Simulation summary

According to r2SCAN+rVV10 on rev-vdW-DF2 geometries, an ordered monolayer of the carboxylic acid C8H8O2 (R-COOH → RCOO* + ½ H2, R = benzyl) on bare (110)-oriented molybdenum surface (surface density 3.58 molecules per nm², 1 in each cell) (remark: this kind of calculation missed its lab check; such changes were mostly too negative; a carboxylate has bent over, and binds through its carbon too) has a work function difference (coated minus uncoated) of -0.80 eV.
At the r2SCAN molecular dynamics level, the recoil ejection of GeF from the surface of pristine Ge(100) in the p(2×2) buckled-dimer reconstruction after an uptake of 9.4 F atoms nm⁻² (outward-normal kick to the whole GeF group, 2 Ge-Ge and 2 Ge-F bonds to the surface, Ge 1.73 Å below the highest atom, 1.28 nm² cell, 0 K, one trajectory, 5.927 eV recoil) shows a height gain of the GeF after 15.57 fs of 0.53 Å, a height gain of the GeF after 32.73 fs of 1.04 Å, a height gain of the GeF after 52.3 fs of 1.53 Å, a height gain of the GeF after 75.19 fs of 2.06 Å, a height gain of the GeF after 98.07 fs of 2.56 Å and a height gain of the GeF after 120.95 fs of 3.01 Å.
At the DFT-r2SCAN level, the Cu(111)/bcc Ta(110) CSL heterointerface containing Fe (one solute atom per 0.78 nm², with Ta strained 3.1% and -2.7% to fit a 14:10 surface-cell match at 10.2° rotation) (remark: not checked against measurements; an idealized interface, with no sites tried inside the Ta) shows a lowest segregation energy, referenced to a substitutional site in bulk Cu (negative values favour segregation) of -0.33 eV.
According to DFT-r2SCAN, interstitial H near the interface of pseudomorphic Ge on Si(001) (Δz = 4.1 Å into Si from interface 1, 2 Si bonded in the +1 state, 1 Si in the -1 state) (remark: one site in one model; one charge is only metastable; its depth differs with its charge; the same calculation in HSE06 missed its lab check) has a defect level (+1/0) above E$_{V}$ of germanium of -0.27 eV and a defect level (+1/-1) above E$_{V}$ of germanium of -0.34 eV.
At the ωB97M-V/SMD//B3LYP-D4 level, the aqueous cleavage of the Ga-O bond of Ga(OH)2(H2O)-OZn(OH)(H2O)2 (a cluster model of an oxide of In, Ga, Zn or Sn, such as IGZO or ITO) by H2O2 (keeping its O-O bond) (3 extra explicit H2O, [etchant] = 1 M, incoming ligand coordinates to the metal first) (remark: this method missed its lab check; includes the metal's uptake of water; the metal may hold too few waters; forms with a further bridge, which can be much lower, were left out) shows a ΔG of the reactant complex vs. separated reactants (25 °C) of -10.1 kJ mol⁻¹, a ΔG$_{TS1}$ referenced to the separate reactants (Ga–O bond making and H transfer, T = 25 °C) of 4.5 kJ mol⁻¹, a Gibbs free energy change from the separated reactants to the bond-intact intermediate bearing a new non-water ligand on the metal center at 25 °C of 0.9 kJ mol⁻¹ and a ΔG$_{TS2}$ relative to the free reactants (Ga-O breaking, T = 25 °C) of 26.2 kJ mol⁻¹.
According to PBEsol on r2SCAN geometries, a molybdenum-on-niobium substitution in niobium trialuminide (NbAl$_{3}$) (space group #139) (chemical-potential range limited by precipitation of the pure elements or by vacancies forming spontaneously, without other compounds as competing phases) (remark: not checked against measurements) has a Mo impurity formation energy in the Nb-rich limit, referenced to bulk Mo of 0.47 eV and a Mo impurity formation energy in the Al-rich limit, referenced to bulk Mo of -1.23 eV.
At the r2SCAN+rVV10 level, GaN(0001), with NH2 on three in four of the top Ga atoms and NH3 on the rest, after adsorbing 1.9 HCl per nm² (1.05 nm² cell) (remark: a rebuilt layer, which a real surface needn't reach; the polar slab has an unscreened field) shows an average Bader atomic charge before the modification, for lifted surface Ga bonded to 1 of the added Cl of 1.68 e and a mean net Bader charge after modification, lifted surface Ga atoms bonded to 1 added Cl atoms of 1.70 e.
At the PBEsol at r2SCAN's lattice level, a vacancy of Sr next to interstitial H in tetragonal SrTiO3 (space group I4/mcm) (charge -1, Cs symmetry, local vibrational mode: the 2nd highest of 2, a bend or wag of H across its bond to O) (remark: the perfect host has unstable modes in r2SCAN) shows a harmonic vibrational wavenumber of 844 1/cm.
At the DFT-HSE06 level, the tin-oxygen pair (Sn$_\text{Ga}$–O$_\text{As}$) in cubic gallium arsenide (charge +1, spin 1/2, about C3v symmetry, nucleus: Sn with 3 As at 2.61 Å and 1 O at 2.97 Å, part of the defect and with the most spin) (remark: this charge is never the stable one) shows a net spin within the atom's Voronoi cell of 0.394 electrons, an integrated s spin density inside the atomic PAW sphere of 0.105 electrons, a spin-up minus spin-down p occupation in the atom's PAW sphere of 0.180 electrons, a d-projected spin magnetization within the atom's PAW sphere of -0.002 electrons and a N$_{f}$↑ − N$_{f}$↓ in the atom's PAW sphere of 0.002 electrons.
At the r2SCAN on HSE06 geometries level, a vanadium-on-hafnium substitution in baddeleyite-type hafnium oxide (charge 0, spin 1/2, about C1 symmetry, nucleus: Hf with 7 O at 2.04 to 2.24 Å, 3.39 Å from the atom with the most spin) (remark: hardly checked against measurements for such a metal; the isotropic part lacks core polarization) shows an isotropic hyperfine coupling constant of ¹⁷⁷Hf of 12.9 MHz and a ¹⁷⁷Hf anisotropic hyperfine parameter b (A∥ = a + 2b) of 0.54 MHz.
According to LAK on r2SCAN geometries, an O atom (bonded to 2 In and 1 Ga; 3.49 Å from the defect) at an O vacancy holding one H (charge -1; as H on metal; the missing O was bonded to 2 In and 1 Ga; nearest metals Ga at 1.9 Å, In at 2.2 Å, In at 2.3 Å, In at 3.0 Å and In at 3.6 Å) in amorphous In-Ga mixed oxide with a molar In-to-Ga ratio of 2:1 (remark: such values missed their lab check; a learned potential made the glass; it may ionize in a larger cell; metals trap two of the electrons, and in HSE06 such forms are almost never as stable as charge +1; includes a lasting rearrangement of the glass) has a nuclear quadrupole coupling constant C_Q of ¹⁷O of 4.38 MHz.
At the r2SCAN+rVV10 level, the band of the antisymmetric N-H stretch of NH2 bonded to Si (the lower in wavenumber of 2 such; one mode per cell) at the reacting site before the step N-H* + HfCl4 → N-HfCl3* + HCl on a-Si$_{3}$N$_{4}$ with NH$_{2}$ and NH surface densities of 4.3 and 4.3 nm⁻² (1.2 nm² per periodic cell) (remark: such values missed their lab check in r2SCAN+rVV10; one small patch, and a learned potential made the glass) shows an ω$_{harm}$ of 3557 1/cm, a ν$_{anh}$ (Morse estimate) of 3401 1/cm and a harmonic wavenumber ν̃ of the deuterated analogue (D instead of H) of 2618 1/cm.